According to r2SCAN, monoclinic Ba4CaCo2N4 (No. 14) (remark: the magnetic order is undecided) has a net spin moment of 0.36 μ_B/atom. According to B3LYP, GeO2 (Pn-3m) has a net spin moment of 0.00 μ_B/atom. According to r2SCAN, cubic IrB (No. 216) has a net spin moment of 0.00 μ_B/atom. According to HSE06, orthorhombic AlSbO4 (No. 35) has a net spin moment of 0.00 μ_B/atom. At the r2SCAN+rVV10 level, LaAcO2Te (Pmmn) shows a net spin moment of 0.00 μ_B/atom. According to r2SCAN, rhombohedral BaPbTi2O6 (No. 160) has a net spin moment of 0.00 μ_B/atom. According to r2SCAN, orthorhombic SrCaCo2N2 (No. 47) has a net spin moment of 0.00 μ_B/atom. According to r2SCAN, MgHfZrN3 (Imm2) has a net spin moment of 0.00 μ_B/atom. At the r2SCAN+rVV10 level, orthorhombic Sr2Ag2Hg2Nb3O10 (No. 65) shows a net spin moment of 0.00 μ_B/atom. According to rev-vdW-DF2, orthorhombic PtPS (No. 60) has a net spin moment of 0.00 μ_B/atom. At the PBEsol level, tetragonal Ta3Se2 (No. 139) shows a net spin moment of 0.00 μ_B/atom. According to r2SCAN, monoclinic Zn3SiO5 (No. 4) has a net spin moment of 0.00 μ_B/atom. According to r2SCAN, orthorhombic Cs4NiPdSbP3 (No. 38) has a net spin moment of 0.00 μ_B/atom. At the r2SCAN level, Ag3In8Ga (Pm-3m) shows a net spin moment of 0.00 μ_B/atom. According to HSE06, wurtzite AlAs (P63mc) has a net spin moment of 0.00 μ_B/atom. According to r2SCAN+D4, rhombohedral Ga4Ge3SiSe4 (No. 166) has a net spin moment of 0.00 μ_B/atom. At the r2SCAN level, rhombohedral Lu3InO6 (No. 148) shows a net spin moment of 0.00 μ_B/atom. At the rev-vdW-DF2 level, Sc2C (P-3m1) shows a net spin moment of 0.00 μ_B/atom. At the r2SCAN level, rhombohedral LuGaO3 (No. 148) shows a net spin moment of 0.00 μ_B/atom. At the r2SCAN level, hexagonal HfNiGa (No. 189) shows a net spin moment of 0.00 μ_B/atom. According to r2SCAN, tetragonal Nb2MoTc2 (No. 99) has a net spin moment of 0.00 μ_B/atom. According to r2SCAN, monoclinic BaPTe3 (No. 14) has a net spin moment of 0.00 μ_B/atom. At the optB86b-vdW level, orthorhombic AgBiTi2O6 (No. 26) shows a net spin moment of 0.00 μ_B/atom. At the r2SCAN level, tetragonal ZnGa2SnP4 (No. 82) shows a net spin moment of 0.00 μ_B/atom. According to r2SCAN, rhombohedral Zr10Ni10Cu3Sn4Bi9 (No. 146) has a net spin moment of 0.00 μ_B/atom. At the HSE06+D3 level, rhombohedral WSeS (No. 160) shows a net spin moment of 0.00 μ_B/atom. According to HSE06, tetragonal B2AsP (No. 112) has a net spin moment of 0.00 μ_B/atom. According to r2SCAN, Pb3ZnO4 (I-43m) has a net spin moment of 0.00 μ_B/atom. At the PBEsol level, trigonal Sc3Zr4Tc16Al (No. 156) shows a net spin moment of 0.00 μ_B/atom. According to HSE06, monoclinic Si2Te3 (No. 5) has a net spin moment of 0.00 μ_B/atom. At the r2SCANh level, V2Mo2O11 (P1) shows a net spin moment of 0.00 μ_B/atom. At the r2SCAN+U level, tetragonal Ta3V5O20 (No. 75) shows a net spin moment of 0.00 μ_B/atom.